DFT results

Calculations on cubic Al<sub>2</sub>FeS<sub>4</sub> [#227] with r2SCAN meta-GGA yield a formation energy per atom of -1.0 eV/atom.

With r2SCAN meta-GGA, we obtain for orthorhombic Mo<sub>5</sub>Ta<sub>7</sub> [#65] a per-atom electron population of the occupied Ta(5d) states of 4.0, a centre of gravity of the occupied Ta 5d states with respect to the Fermi energy of -1.95 eV, a per-atom electron population of the occupied Mo(4d) states of 5.3 and a centre of gravity of the occupied Mo 4d states with respect to the Fermi energy of -2.17 eV.

With r2SCAN meta-GGA, we obtain for triclinic Na<sub>2</sub>Se<sub>2</sub>O<sub>7</sub> [#2] an E above hull of 0.0 meV per atom, a crystal binding energy relative to isolated atoms of 3.62 eV/atom and a ρ<sub>calc</sub> of 3.41 g/cm^3.

With r2SCAN meta-GGA, we obtain for triclinic Sn<sub>2</sub>AlKF<sub>8</sub> [#2] a hole effective mass along a direction 10° from [101] of 0.95 mₑ, a m<sub>h</sub>* (19° from b*) of 2.8 mₑ and a hole effective mass along a direction 20° from [10−1] of 6.5 mₑ.

Calculations on monoclinic Zn<sub>3</sub>TeS<sub>2</sub> [#9] with GW (G0W0 from r²SCAN) yield a theoretical minimum vertical gap between the valence and conduction bands of 2.89 eV, a QP weight at the VBM of 0.78, a quasiparticle renormalization factor Z at the CBM of 0.81, a theoretical electronic band gap E<sub>g</sub> with SOC included of 2.79 eV and a theoretical minimum vertical band gap in the presence of SOC of 2.79 eV.

Calculations on rhombohedral Y<sub>3</sub>O<sub>3</sub>S [#148] with HSE06 hybrid DFT yield a theoretical band-gap energy of 1.4 eV.

With r²SCAN+rVV10, we obtain for cubic La<sub>4</sub>Te<sub>3</sub> [#220] a volume of 32 Å³/atom.

Calculations on tetragonal IrRh<sub>14</sub>Mg [#123] with r2SCAN meta-GGA yield an interband imaginary permittivity ε″ at 3 eV of 15 and an interband imaginary permittivity ε″ at 5 eV of 4.2.

With r²SCAN+rVV10, we obtain for monoclinic NpSrNa<sub>2</sub>Te<sub>4</sub> [#10] a centroid of the occupied Te 5p PDOS (E<sub>VBM</sub> = 0) of -1.54 eV.

With r2SCAN meta-GGA, we obtain for monoclinic Ag<sub>4</sub>Ca<sub>3</sub>Ba<sub>2</sub> [#14] a ⟨q<sub>Bader</sub>⟩(Ba) of 1.10 e, a ⟨q<sub>Bader</sub>⟩(Ca) of 1.29 e and a ⟨q<sub>Bader</sub>⟩(Ag) of -1.52 e.

With r²SCAN+rVV10 shifted to the HSE06 gap, we obtain for monoclinic GaCdBrCl<sub>4</sub> [#12] a direct absorption edge (α = 1 μm⁻¹) of 4.51 eV, a theoretical optical absorption onset relative to E<sub>g</sub> of 0.25 eV, a direct absorption edge (α = 10 μm⁻¹) of 5.52 eV, an α<sub>direct</sub> at λ = 589 nm of 0.00 per μm and a photovoltaic efficiency limit of a 0.5 μm film from direct optical transitions of 0.0 %.

With r²SCAN+rVV10 shifted to the HSE06 gap, we obtain for trigonal Cs<sub>3</sub>At<sub>2</sub>Br [#164] a direct absorption edge (α = 1 μm⁻¹) of 4.27 eV, a theoretical optical absorption onset relative to E<sub>g</sub> of 0.04 eV, a direct absorption edge (α = 10 μm⁻¹) of 5.06 eV, an α<sub>direct</sub> at λ = 589 nm of 0.00 per μm and a photovoltaic efficiency limit of a 0.5 μm film from direct optical transitions of 0.0 %.

Calculations on Ba4RhSe [C2/m] with r²SCAN+rVV10 yield a bulk modulus B of 13 GPa.

Calculations on ErCuS2 [Pnma] with r2SCAN meta-GGA yield an avg. Bader vol. (Er) of 14.7 Å^3, an avg. Bader vol. (Cu) of 13.3 Å^3 and an avg. Bader vol. (S) of 26.4 Å^3.

Calculations on orthorhombic Cd<sub>3</sub>YbO<sub>4</sub> [#65] with r2SCAN meta-GGA yield a ⟨q<sub>Bader</sub>⟩(Yb) of 1.80 e, a ⟨q<sub>Bader</sub>⟩(Cd) of 1.16 e and a ⟨q<sub>Bader</sub>⟩(O) of -1.32 e.

Calculations on tetragonal Ga<sub>2</sub>Ir<sub>2</sub>Ca [#139] with r2SCAN meta-GGA yield an elastic constant C<sub>11</sub> of 192 GPa, an elastic constant C<sub>12</sub> of 75.5 GPa, an elastic constant C<sub>13</sub> of 92.4 GPa, an elastic constant C<sub>33</sub> of 164 GPa, an elastic constant C<sub>44</sub> of 40.6 GPa and an elastic constant C<sub>66</sub> of 67.2 GPa.